With PBEsol + Landauer transport, we obtain for the Σ21 (541)[-111] symmetric tilt grain boundary in fcc Au (remark: the same calculation in r2SCAN missed its lab check; may depend on the cell's size) an area-specific resistance of 0.134 fΩ m², an average electron reflection coefficient of 10.7 % and a Landauer conductance divided by cross-sectional area of 0.7968 ×10¹⁵ S/m².

With PBEsol + Landauer transport, we obtain for the a fault with a vector of about [0.66 -0.34 0.19], which began as the Al-rich antiphase boundary on (1 1 1) with displacement vector 1/2[1 -1 1] in CsCl-type RhAl (remark: the same calculation in r2SCAN missed its lab check on pure metals' clean boundaries; it slid to another displacement vector as it relaxed; may not be converged) an area-specific resistance of 2.19 fΩ m², an average electron reflection coefficient of 48.6 % and a Landauer conductance divided by cross-sectional area of 0.2216 ×10¹⁵ S/m².

With PBEsol + Landauer transport, we obtain for the (021) twin boundary in MnP-type NiSi (remark: the same calculation in r2SCAN missed its lab check on pure metals' clean boundaries) an area-specific resistance of 2.35 fΩ m², an average electron reflection coefficient of 57.6 % and a Landauer conductance divided by cross-sectional area of 0.2449 ×10¹⁵ S/m².

With LAK + Landauer transport, we obtain for the fcc copper grain boundary (Σ5, symmetric tilt, (310) plane, [001] axis) (remark: the same calculation in r2SCAN missed its lab check) an area-specific resistance of 0.157 fΩ m², an average electron reflection coefficient of 15.2 % and a Landauer conductance divided by cross-sectional area of 0.9677 ×10¹⁵ S/m².

Calculations on the CsCl-type RhAl(110) / C11b WSi2(110) junction (bottom-up sequence, lattice matching 11:8 (surface cells), largest strain 2.1%, in-plane rotation of close-packed rows 13° per successive crystal) with LAK + Landauer transport (remark: the same calculation in r2SCAN missed its lab check on sharp joins of pure metals; an idealized interface; sensitive to the cell, as the crystal has few channels) yield an area-specific resistance of 16.0 fΩ m², a mean electron reflectivity (incidence from the lower RhAl) of 88.4 %, an average electron reflection probability on incidence from the upper WSi2 of 62.7 % and a Landauer conductance divided by cross-sectional area of 0.04719 ×10¹⁵ S/m².

Calculations on the fcc Ir(111) / C40 TaSi2(0001) junction (listed from the bottom up, matched at 3:1 surface cells, strained by up to 0.7%, close-packed rows parallel) with PBEsol with spin–orbit coupling + Landauer transport (remark: the same calculation in r2SCAN missed its lab check on sharp joins of pure metals; an idealized interface) yield an area-specific resistance of 2.32 fΩ m², an average electron reflection coefficient, incident from the bottom Ir of 86.3 %, an average electron reflection probability on incidence from the upper TaSi2 of 27.8 % and a Landauer conductance divided by cross-sectional area of 0.2460 ×10¹⁵ S/m².

With PBEsol + Landauer transport, we obtain for the fcc Cu(111) / 2 atomic planes of bcc Ta(110) / fcc Cu(111) junction (listed from the bottom up, matched at 14:10:14 surface cells, strained by up to 2.1%, each crystal's close-packed rows turned from the last one's by 9° then 9°, the two leads twinned) (remark: the same calculation in r2SCAN missed its lab check on sharp joins of pure metals; an idealized interface) an area-specific resistance of 1.44 fΩ m², an average electron reflection coefficient of 61.6 % and a Landauer conductance divided by cross-sectional area of 0.4282 ×10¹⁵ S/m².

With LAK + Landauer transport, we obtain for the fcc Cu(111) / 4 atomic planes of Mo2N (fcc metal with ordered N in half of its octahedral holes)(001) / fcc Cu(111) junction (written from the bottom layer up, lattice-matched with 10:3:10 surface cells, strains up to 2%, close-packed rows misoriented by 14° at the lower interface and 14° at the upper, upper lead a twin of the lower) (remark: the same calculation in r2SCAN missed its lab check on sharp joins of pure metals; an idealized interface) an area-specific resistance of 2.53 fΩ m², an average electron reflection coefficient of 73.8 % and a Landauer conductance divided by cross-sectional area of 0.2918 ×10¹⁵ S/m².

Calculations on the hcp Ru(0001) / 1 atomic plane of hcp Ti(0001) / hcp Ru(0001) junction (lowest layer named first, shared in-plane supercell holding 16:13:16 surface cells, peak strain 1.5%, angle between close-packed rows across the lower interface 14°, across the upper 14°) with LAK + Landauer transport (remark: the same calculation in r2SCAN missed its lab check on sharp joins of pure metals; an idealized interface) yield an area-specific resistance of 0.910 fΩ m², an average electron reflection coefficient of 60.5 % and a Landauer conductance divided by cross-sectional area of 0.6654 ×10¹⁵ S/m².

Calculations on the Σ9 (114)[1-10] symmetric tilt grain boundary in bcc Ta with PBEsol with spin–orbit coupling + Landauer transport (remark: the same calculation in r2SCAN missed its lab check; may include another fault beside the boundary; may depend on the cell's size) yield an area-specific resistance of 1.19 fΩ m², an average electron reflection coefficient of 68.2 % and a Landauer conductance divided by cross-sectional area of 0.5718 ×10¹⁵ S/m².

With r²SCAN + Landauer transport, we obtain for the Σ27 (115)[1-10] symmetric tilt grain boundary in rock-salt HfN (remark: this method missed its lab check on pure metals' clean boundaries; may not be converged) an area-specific resistance of 2.20 fΩ m², an average electron reflection coefficient of 70.8 % and a Landauer conductance divided by cross-sectional area of 0.3218 ×10¹⁵ S/m².

With LAK + Landauer transport, we obtain for the (42-61) twin boundary in WC-type WC (remark: the same calculation in r2SCAN missed its lab check on pure metals' clean boundaries; a lower structure may exist) an area-specific resistance of 11.0 fΩ m², an average electron reflection coefficient of 69.2 % and a Landauer conductance divided by cross-sectional area of 0.06269 ×10¹⁵ S/m².

Calculations on the CsCl-type RhAl(110) / 4 atomic planes of hcp Ru(0001) / CsCl-type RhAl(110) junction (stack given from the bottom up, 5/10/5 in-plane cell matching, maximum strain 3.3%, parallel close-packed rows) with r²SCAN + Landauer transport (remark: this method missed its lab check on sharp joins of pure metals; an idealized interface) yield an area-specific resistance of 3.98 fΩ m², an average electron reflection coefficient of 61.6 % and a Landauer conductance divided by cross-sectional area of 0.1550 ×10¹⁵ S/m².

With r²SCAN + Landauer transport, we obtain for the Σ3 (331)/(5 5 11) [1-10] asymmetric tilt grain boundary in rhodium, fcc phase (remark: this method missed its lab check) an area-specific resistance of 0.192 fΩ m², a mean electron reflection probability for incidence from the (331) grain of 30.1 %, a mean electron reflection probability for incidence from the (5 5 11) grain of 31.4 % and a Landauer conductance divided by cross-sectional area of 1.598 ×10¹⁵ S/m².

Calculations on the Σ17(334)[1-10] symmetric tilt interface in a bicrystal of fcc Ag with r²SCAN + Landauer transport (remark: this method missed its lab check; a lower structure may exist; may depend on the cell's size; the boundary changed form in its last relaxation) yield an area-specific resistance of 0.102 fΩ m², an average electron reflection coefficient of 8.13 % and a Landauer conductance divided by cross-sectional area of 0.7942 ×10¹⁵ S/m².

With r²SCAN + Landauer transport, we obtain for the CsCl-type RuAl(110) / about 5 Å of melt-quenched TiN / CsCl-type RuAl(110) junction (the lowest in energy of 3 small samples, listed from the bottom up, close-packed rows parallel) (remark: this method missed its lab check on sharp joins of pure metals; a learned potential made the glass; the film has reacted with the leads) an area-specific resistance of 5.36 fΩ m², an average electron reflection coefficient of 87.9 % and a Landauer conductance divided by cross-sectional area of 0.1642 ×10¹⁵ S/m².

With LAK + Landauer transport, we obtain for the Σ65 (970)[001] symmetric tilt grain boundary in bcc W (remark: the same calculation in r2SCAN missed its lab check) an area-specific resistance of 1.28 fΩ m², an average electron reflection coefficient of 47.7 % and a Landauer conductance divided by cross-sectional area of 0.3727 ×10¹⁵ S/m².

Calculations on the asymmetric 45.0° grain boundary (4 -4 1)/(-1 -14 10) (Σ99) in fcc Ir with PBEsol + Landauer transport (remark: the same calculation in r2SCAN missed its lab check) yield an area-specific resistance of 0.671 fΩ m², a mean electron reflection probability for incidence from the (4 -4 1) grain of 57.6 %, a mean electron reflection probability for incidence from the (-1 -14 10) grain of 58.0 % and a Landauer conductance divided by cross-sectional area of 0.8605 ×10¹⁵ S/m².

Calculations on the antiphase boundary on (0 0 1) with displacement vector 1/2[1 0 0] in fluorite PtAl2 with LAK + Landauer transport (remark: the same calculation in r2SCAN missed its lab check on pure metals' clean boundaries) yield an area-specific resistance of 0.506 fΩ m², an average electron reflection coefficient of 32.0 % and a Landauer conductance divided by cross-sectional area of 0.6317 ×10¹⁵ S/m².

Calculations on the twin boundary in TaN (WC-type, twin plane (20-21)) with r²SCAN + Landauer transport (remark: this method missed its lab check on pure metals' clean boundaries; a lower structure may exist; sensitive to the cell, as the crystal has few channels) yield an area-specific resistance of 85.0 fΩ m², an average electron reflection coefficient of 73.9 % and a Landauer conductance divided by cross-sectional area of 0.008691 ×10¹⁵ S/m².

With LAK + Landauer transport, we obtain for the Σ7 (0001) twist grain boundary in hcp Ru (remark: the same calculation in r2SCAN missed its lab check) an area-specific resistance of 0.633 fΩ m², an average electron reflection coefficient of 51.8 % and a Landauer conductance divided by cross-sectional area of 0.8171 ×10¹⁵ S/m².

With LAK + Landauer transport, we obtain for the (221)[1-10] symmetric tilt grain boundary in C11b WSi2 (remark: the same calculation in r2SCAN missed its lab check on pure metals' clean boundaries; sensitive to the cell, as the crystal has few channels) an area-specific resistance of 18.5 fΩ m², an average electron reflection coefficient of 70.8 % and a Landauer conductance divided by cross-sectional area of 0.03821 ×10¹⁵ S/m².

Calculations on the C11b MoSi2(110) / one sheet of graphene / C11b MoSi2(110) junction (listed bottom to top, matched 4:13:4 in surface cells, largest strain 1.1%, twist angles 16° then 16° between close-packed rows of neighbouring layers, using the sheet's zigzag rows) with r²SCAN + Landauer transport (remark: this method missed its lab check on sharp joins of pure metals; an idealized interface; sensitive to the cell, as the crystal has few channels) yield an area-specific resistance of 14.7 fΩ m², an average electron reflection coefficient of 62.6 % and a Landauer conductance divided by cross-sectional area of 0.04263 ×10¹⁵ S/m².

Calculations on the C11b MoSi2(110) / one sheet of h-BN / C11b MoSi2(110) junction (listed from the bottom up, matched at 1:3:1 surface cells, strained by up to 2.2%, close-packed rows parallel, taking the sheet's zigzag rows) with PBEsol + Landauer transport (remark: the same calculation in r2SCAN missed its lab check on sharp joins of pure metals; an idealized interface; sensitive to the cell, as the crystal has few channels) yield an area-specific resistance of 17.6 fΩ m², an average electron reflection coefficient of 68.4 % and a Landauer conductance divided by cross-sectional area of 0.03898 ×10¹⁵ S/m².